Calculated properties

Formula & Space group & System & Theory & Remark & Ionization potential (IP) [eV] \\
\hline
KHO (010) & P21/c & thickness t = 7.9 Å & r2SCAN+rVV10 & - & 4.25 \\
W4MoS6Te4 & - & P substituting for S (site 2 of 6) in a sheet, 1 in 18 & HISS & doubtful & 5.28 \\
MgZn2SSe2 & P3m1 & (11-20) surface, 6.0 Å film & PBEsol & - & 5.82 \\
InRhF6 & C2/m & isolated sheet, 2-layer-thick film & HSE06+D3 & - & 8.97 \\